the aqueous cleavage of the Si-C bond of SiF3-CH2F (a cluster model of a low-k film, as made or after a plasma) by water, 3 further explicit waters, in pure water, an alternative to the lowest path found, associative path / PBE0-D3(BJ)/SMD//B3LYP-D4 (remark: this method missed its lab check; rough, as a constrained structure stands in for a saddle) / Gibbs free energy barrier at 25 °C (largest rise from the reactants or any preceding minimum) 129.3 kJ mol⁻¹
aqueous Ge–N bond cleavage by HF and H₃O⁺ in the GeF₃-NHGe(OH)₃ cluster model of an oxidized germanium nitride surface, extra explicit H2O: 3, etchant: 1 mol/L, preassociated, mechanism: associative / r²SCAN-D4/SMD//B3LYP-D4 (remark: this method missed its lab check; rough, as its top isn't a saddle) / Gibbs free energy barrier at 25 °C (largest rise from the reactants or any preceding minimum) 47.2 kJ mol⁻¹ / base-10 logarithm of the per-bond Eyring rate in s⁻¹ at 25 °C and a pre-associated etchant concentration of 1 mol L⁻¹ 4.5
HF-induced splitting of Cd(OH)(H₂O)₂-SH (CdS model cluster) at its Cd–S bond under aqueous conditions, 3 additional explicit water molecules, 1 M etchant, direct pathway without an adduct, not the lowest path found / ωB97M-V/SMD//B3LYP-D4 (remark: this method missed its lab check; the metal has fewer neighbors than in many solids, so may react far more easily than its film; the metal may hold too few waters; ωB97M-V's barriers on metals are below measured ones) / Gibbs free energy barrier at 25 °C (largest rise from the reactants or any preceding minimum) 67.3 kJ mol⁻¹
F⁻ attack on a Si(OSiH₃)F₂-OSiH₃ cluster representing SiO₂ with Si–O bond rupture in aqueous medium, 3 additional explicit waters, etchant concentration 1 mol/L, associative mechanism, alternative to the lowest-energy path located / DLPNO-CCSD(T)/CBS//B3LYP-D4 plus ωB97M-V/SMD solvation (remark: this method missed its lab check) / Gibbs free energy barrier at 25 °C (largest rise from the reactants or any preceding minimum) 73.0 kJ mol⁻¹
In–O bond cleavage in InCl₂(H₂O)-OIn(OH)₂(H₂O) (a cluster model of In₂O₃) by HF₂⁻ in aqueous solution, 3 additional explicit waters, etchant concentration 1 mol L⁻¹, via initial coordination of the entering ligand to the metal, not the lowest route located / r²SCAN-D4/SMD//B3LYP-D4 (remark: this method missed its lab check; the metal has fewer neighbors than in many solids, so may react far more easily than its film; the metal may hold too few waters; ωB97M-V's barriers on metals are below measured ones; forms with a further bridge, which can be much lower, were left out) / Gibbs free energy barrier at 25 °C (largest rise from the reactants or any preceding minimum) 44.6 kJ mol⁻¹
the aqueous cleavage of the Si-N bond of Si(NHSiH3)2(NH2)-NHSiH3 (a cluster model of silicon nitride) by H3PO4 with H3O⁺, 3 further explicit waters, etchant at 1 mol/L, its parts already together, associative path / LC-ωPBE-D3(BJ)/SMD//B3LYP-D4 (remark: this method missed its lab check; ωB97M-V's Si-N barriers are far below those from measured etch rates) / Gibbs free energy barrier at 25 °C (largest rise from the reactants or any preceding minimum) 37.4 kJ mol⁻¹ / base-10 logarithm of the per-bond Eyring rate in s⁻¹ at 25 °C and a pre-associated etchant concentration of 1 mol L⁻¹ 6.2
aqueous etch step in which H2O cleaves the Ge-Ge bond of GeH(GeH₃)₂-GeH₃ (cluster model of Ge) with assistance from H₃PO₄, 3 further explicit H2O molecules, [etchant] 1 M, other than the lowest path found, dissociative pathway / LC-ωPBE-D3(BJ)/SMD//B3LYP-D4 (remark: this method missed its lab check; rough, as a constrained structure stands in for a saddle; ωB97M-V's barriers for Ge and SiGe are far above those from measured etch rates) / Gibbs free energy barrier at 25 °C (largest rise from the reactants or any preceding minimum) 183.8 kJ mol⁻¹
H₃PO₄-assisted Si-Ge hydrolysis step in aqueous etching of SiGe (modeled by the SiH₂(OH)-GeH₃ cluster), 3 additional explicit waters, etchant concentration 1 mol/L, associative mechanism, alternative to the lowest-energy path located / LC-ωPBE-D3(BJ)/SMD//B3LYP-D4 (remark: this method missed its lab check; ωB97M-V's barriers for Ge and SiGe are far above those from measured etch rates) / Gibbs free energy barrier at 25 °C (largest rise from the reactants or any preceding minimum) 118.9 kJ mol⁻¹
Ge–Si bond cleavage in GeH(SiH₃)₂-SiH₃ (a cluster model of SiGe) by NH₂O⁻ in aqueous solution, 3 additional explicit water molecules, 1 M etchant, direct pathway without an adduct, not the lowest path found / ωB97M-V/C-PCM//B3LYP-D4 (remark: this method missed its lab check; ωB97M-V's barriers for Ge and SiGe are far above those from measured etch rates) / Gibbs free energy barrier at 25 °C (largest rise from the reactants or any preceding minimum) 139.4 kJ mol⁻¹
the aqueous cleavage of the Ge-O bond of Ge(OH)F2-OSiH3 (a cluster model of SiGe's oxide) by HF with H3O⁺, 3 further explicit waters, etchant at 1 mol/L, its parts already together, an alternative to the lowest path found, associative path / ωB97M-V/C-PCM//B3LYP-D4 (remark: this method missed its lab check; rough, as a constrained structure stands in for a saddle) / Gibbs free energy barrier at 25 °C (largest rise from the reactants or any preceding minimum) 44.0 kJ mol⁻¹
H₂SO₅(aq) oxidation of the Si–C bond of the SiC or SiCO cluster model Si(OH)F₂–CH₂SiH₃, 3 extra explicit water molecules, etchant 1 M with components pre-complexed, non-lowest alternative, multi-step oxidation / ωB97M-V/SMD//B3LYP-D4 (remark: this method missed its lab check; probably too high, as this functional overestimates saddles with a long O-O bond) / Gibbs free energy barrier at 25 °C (largest rise from the reactants or any preceding minimum) 153.8 kJ mol⁻¹
the aqueous cleavage of the Si-O bond of SiF3-OSi(OH)F2 (a cluster model of SiO2) by HF2⁻, 3 further explicit waters, etchant at 1 mol/L, associative path / LC-ωPBE-D3(BJ)/SMD//B3LYP-D4 (remark: this method missed its lab check) / activation free energy at 25 °C (largest rise from the reactants or any earlier minimum, on or off the pathway) 30.5 kJ mol⁻¹ / common logarithm of the transition-state theory (TST) rate per bond per second in 1 molar etchant at 25 °C 7.5
two-HF pathway for Si–N cleavage of the silicon nitride model cluster Si(NH₂)(OH)₂-NH₂ in water, extra explicit H2O: 3, etchant: 1 mol/L, preassociated, mechanism: associative / r²SCAN-D4/SMD//B3LYP-D4 (remark: this method missed its lab check; ωB97M-V's Si-N barriers are far below those from measured etch rates) / Gibbs free energy barrier at 25 °C (largest rise from the reactants or any preceding minimum) 41.7 kJ mol⁻¹ / base-10 logarithm of the per-bond Eyring rate in s⁻¹ at 25 °C and a pre-associated etchant concentration of 1 mol L⁻¹ 5.5
aqueous-phase attack of the OH⁻ ion that cleaves the Si–N bond of SiF₃-NHSi(NH₂)₃ (a cluster representing silicon nitride), 3 additional explicit waters, etchant concentration 1 mol/L, associative mechanism, alternative to the lowest-energy path located / ωB97M-V/C-PCM//B3LYP-D4 (remark: this method missed its lab check; ωB97M-V's Si-N barriers are far below those from measured etch rates) / Gibbs free energy barrier at 25 °C (largest rise from the reactants or any preceding minimum) 64.2 kJ mol⁻¹
aqueous scission of the silicon–nitrogen bond in Si(OH)₃-N(CH₃)SiH₃ (a molecular model for SiCN) by HF in the presence of H₃O⁺, extra explicit H2O: 3, etchant: 1 mol/L, preassociated, mechanism: associative / LC-ωPBE-D3(BJ)/SMD//B3LYP-D4 (remark: this method missed its lab check; ωB97M-V's Si-N barriers are far below those from measured etch rates) / Gibbs free energy barrier at 25 °C (largest rise from the reactants or any preceding minimum) 32.1 kJ mol⁻¹ / base-10 logarithm of the per-bond Eyring rate in s⁻¹ at 25 °C and a pre-associated etchant concentration of 1 mol L⁻¹ 7.2
aqueous oxidation of the Si-H bond of Si(OSiH3)(SiH3)2-H (a cluster model of silicon's native oxide) by peracetic acid with HF, stepwise oxidation mechanism, with 3 additional explicit waters, etchant as a preformed complex at 1 M / r²SCAN-D4/SMD//B3LYP-D4 (remark: this method missed its lab check) / Gibbs free energy barrier at 25 °C (largest rise from the reactants or any preceding minimum) 68.3 kJ mol⁻¹ / base-10 logarithm of the per-bond Eyring rate in s⁻¹ at 25 °C and a pre-associated etchant concentration of 1 mol L⁻¹ 0.8
acid hydrolysis of the Si–C bond in the low-k organosilicate cluster model Si(OH)₃-CH₃ by aqueous H₃O⁺, 1 further explicit water, etchant at 1 mol/L, dissociative path / LC-ωPBE-D3(BJ)/SMD//B3LYP-D4 (remark: this method missed its lab check; with so few waters the barrier may be far off) / Gibbs free energy barrier at 25 °C (largest rise from the reactants or any preceding minimum) 162.0 kJ mol⁻¹ / common logarithm of the transition-state theory (TST) rate per bond per second in 1 molar etchant at 25 °C -15.6
aqueous reaction between the NH₂O⁻ anion and Si(SiH₃)₂(OH)-H (a cluster analogue of silicon) that breaks the Si–H bond, 3 additional explicit H₂O, etchant at 1 mol L⁻¹, associative reaction path / PBE0-D3(BJ)/SMD//B3LYP-D4 (remark: this method missed its lab check) / Gibbs free energy barrier at 25 °C (largest rise from the reactants or any preceding minimum) 55.9 kJ mol⁻¹ / common logarithm of the transition-state theory (TST) rate per bond per second in 1 molar etchant at 25 °C 3.0
Si–Ge bond cleavage in SiH₂(GeH₃)-GeH₃ (a cluster model of SiGe) by OH⁻ in aqueous solution, 2 additional explicit H₂O, etchant at 1 mol L⁻¹, associative reaction path / r²SCAN-D4/SMD//B3LYP-D4 (remark: this method missed its lab check; ωB97M-V's barriers for Ge and SiGe are far above those from measured etch rates) / Gibbs free energy barrier at 25 °C (largest rise from the reactants or any preceding minimum) 42.2 kJ mol⁻¹ / common logarithm of the transition-state theory (TST) rate per bond per second in 1 molar etchant at 25 °C 5.4
oxidation of the Ge–Ge bond in the germanium cluster model Ge(GeH₃)(OH)₂–GeH₃ by peracetic acid in aqueous solution, 1 M etchant, +3 explicit H2O, multi-step oxidation / PBE0-D3(BJ)/SMD//B3LYP-D4 (remark: this method missed its lab check; B3LYP-D4 and ωB97M-V disagree, so the saddle may be misplaced; ωB97M-V's barriers for Ge and SiGe are far above those from measured etch rates) / Gibbs free energy barrier at 25 °C (largest rise from the reactants or any preceding minimum) 83.9 kJ mol⁻¹ / common logarithm of the transition-state theory (TST) rate per bond per second in 1 molar etchant at 25 °C -1.9
H₃PO₄-induced splitting of SiF₃-OSi(OH)₃ (SiO₂ model cluster) at its Si–O bond under aqueous conditions, 6 additional explicit waters, etchant concentration 1 mol/L, associative mechanism, alternative to the lowest-energy path located / LC-ωPBE-D3(BJ)/SMD//B3LYP-D4 (remark: this method missed its lab check) / Gibbs free energy barrier at 25 °C (largest rise from the reactants or any preceding minimum) 46.8 kJ mol⁻¹
F⁻ attack on a Zr(OH)₃-OZr(OH)₃ cluster representing ZrO₂ with Zr–O bond rupture in aqueous medium, microsolvated by 6 extra waters, 1 mol/L etchant, metal binds the entering ligand first / ωB97M-V/SMD//B3LYP-D4 (remark: this method missed its lab check; the metal has fewer neighbors than in many solids, so may react far more easily than its film; the metal may hold too few waters; ωB97M-V's barriers on metals are below measured ones; forms with a further bridge, which can be much lower, were left out) / Gibbs free energy barrier at 25 °C (largest rise from the reactants or any preceding minimum) 54.1 kJ mol⁻¹ / common logarithm of the transition-state theory (TST) rate per bond per second in 1 molar etchant at 25 °C 3.3
aqueous cleavage of the Si-O bond of Si(OH)3-OH by water (helped by ethylenediamine), 3 additional explicit H₂O, etchant at 1 mol L⁻¹, associative reaction path / ωB97M-V/C-PCM//B3LYP-D4 (remark: this method missed its lab check) / Gibbs free energy barrier at 25 °C (largest rise from the reactants or any preceding minimum) 54.4 kJ mol⁻¹ / common logarithm of the transition-state theory (TST) rate per bond per second in 1 molar etchant at 25 °C 3.3
Si-N bond-breaking reaction in wet etching of silicon nitride by aqueous F⁻ (cluster model Si(NH₂)₂(OH)-NHSiH₃), 2 additional explicit H₂O, etchant at 1 mol L⁻¹, associative reaction path / r²SCAN-D4/SMD//B3LYP-D4 (remark: this method missed its lab check; ωB97M-V's Si-N barriers are far below those from measured etch rates) / Gibbs free energy barrier at 25 °C (largest rise from the reactants or any preceding minimum) 51.5 kJ mol⁻¹ / common logarithm of the transition-state theory (TST) rate per bond per second in 1 molar etchant at 25 °C 3.8
the aqueous cleavage of the Ti-O bond of Ti(OH)3-OTi(OH)3 (a cluster model of TiO2) by H2PO4⁻, 3 further explicit waters, etchant at 1 mol/L, an alternative to the lowest path found, a path on which the metal first binds the new group / r²SCAN-D4/SMD//B3LYP-D4 (remark: this method missed its lab check; the metal has fewer neighbors than in many solids, so may react far more easily than its film; the metal may hold too few waters; ωB97M-V's barriers on metals are below measured ones; forms with a further bridge, which can be much lower, were left out) / Gibbs free energy barrier at 25 °C (largest rise from the reactants or any preceding minimum) 59.3 kJ mol⁻¹
the aqueous cleavage of the Si-O bond of Si(OH)3-OSO2OH (a cluster model of SiO2 in sulfuric acid) by H3PO4 with H3O⁺, 3 further explicit waters, etchant at 1 mol/L, its parts already together, an alternative to the lowest path found, associative path / ωB97M-V/C-PCM//B3LYP-D4 (remark: this method missed its lab check) / Gibbs free energy barrier at 25 °C (largest rise from the reactants or any preceding minimum) 43.4 kJ mol⁻¹
aqueous cleavage of the Si-H bond of SiH2(NH2)-H (a cluster model of hydrogen-rich nitride or polysilazane) by F⁻, 3 additional explicit H₂O, etchant at 1 mol L⁻¹, associative reaction path / DLPNO-CCSD(T)/CBS//B3LYP-D4 plus ωB97M-V/SMD solvation (remark: this method missed its lab check) / Gibbs free energy barrier at 25 °C (largest rise from the reactants or any preceding minimum) 74.9 kJ mol⁻¹ / common logarithm of the transition-state theory (TST) rate per bond per second in 1 molar etchant at 25 °C -0.3
the aqueous cleavage of the Si-Si bond of SiH3-SiH3 (a cluster model of silicon) by F⁻, 2 further explicit waters, etchant at 1 mol/L, associative path / LC-ωPBE-D3(BJ)/SMD//B3LYP-D4 (remark: this method missed its lab check; rough, as its top isn't a saddle) / Gibbs free energy barrier at 25 °C (largest rise from the reactants or any preceding minimum) 97.7 kJ mol⁻¹ / common logarithm of the transition-state theory (TST) rate per bond per second in 1 molar etchant at 25 °C -4.3
the aqueous cleavage of the Sn-O bond of Sn(OH)3-OSn(OH)3 (a cluster model of SnO2) by H3PO4, no further explicit waters, etchant at 1 mol/L, a path on which the metal first binds the new group / r²SCAN-D4/SMD//B3LYP-D4 (remark: this method missed its lab check; the metal has fewer neighbors than in many solids, so may react far more easily than its film; the metal may hold too few waters; ωB97M-V's barriers on metals are below measured ones; forms with a further bridge, which can be much lower, were left out) / Gibbs free energy barrier at 25 °C (largest rise from the reactants or any preceding minimum) 43.9 kJ mol⁻¹ / common logarithm of the transition-state theory (TST) rate per bond per second in 1 molar etchant at 25 °C 5.1
peracetic-acid-mediated oxidation of the Si-Si bond of Si(OH)₃-Si(SiH₃)(GeH₃)₂ (cluster model for SiGe) in water, 1 M etchant, +3 explicit H2O, multi-step oxidation / ωB97M-V/C-PCM//B3LYP-D4 (remark: this method missed its lab check) / Gibbs free energy barrier at 25 °C (largest rise from the reactants or any preceding minimum) 80.5 kJ mol⁻¹ / common logarithm of the transition-state theory (TST) rate per bond per second in 1 molar etchant at 25 °C -1.3
the aqueous cleavage of the Zn-O bond of Zn(OH)(H2O)2-OIn(OH)2(H2O) (a cluster model of an oxide of In, Ga, Zn or Sn, such as IGZO or ITO) by HF with H3O⁺, 3 further explicit waters, etchant at 1 mol/L, its parts already together, an alternative to the lowest path found, a path on which the metal first binds the new group / r²SCAN-D4/SMD//B3LYP-D4 (remark: this method missed its lab check; the metal has fewer neighbors than in many solids, so may react far more easily than its film; the metal may hold too few waters; ωB97M-V's barriers on metals are below measured ones; forms with a further bridge, which can be much lower, were left out) / Gibbs free energy barrier at 25 °C (largest rise from the reactants or any preceding minimum) 33.0 kJ mol⁻¹
aqueous oxidation of the Si-B bond of Si(OH)3-BH3⁻ (a cluster model of boron-doped silicon) by HO2⁻, 3 addl. explicit H2O, 1 M etchant, alt. path (not lowest found), stepwise oxidation / r²SCAN-D4/SMD//B3LYP-D4 (remark: this method missed its lab check; continuum solvation is poor at so high a charge) / Gibbs free energy barrier at 25 °C (largest rise from the reactants or any preceding minimum) 58.0 kJ mol⁻¹